Calculated properties

* ZrC (Fm-3m), dissolved Ir, rich limits set by the pure elements or spontaneous vacancies, ignoring other compounds: optB86b-vdW on r²SCAN geometries (remark: the same calculation in r2SCAN missed its lab check; this route is in doubt) equilibrium activation energy of diffusion by Zr vacancies, from its most stable site (Zr-rich) 10.86 eV, equilibrium activation energy of diffusion by Zr vacancies, from its most stable site (C-rich) 9.67 eV
* hexagonal ZrB2 (P6/mmm), Cr impurity, element-rich limits at μ_i = μ_i(pure element) or where a vacancy formation energy reaches zero, other compounds neglected: optB86b-vdW on r²SCAN geometries (remark: the same calculation in r2SCAN missed its lab check; may not be converged with the cell's size; this route is in doubt) equilibrium activation energy of diffusion by Zr vacancies, from its most stable site (Zr-rich) 10.26 eV, equilibrium activation energy of diffusion by Zr vacancies, from its most stable site (B-rich) 7.10 eV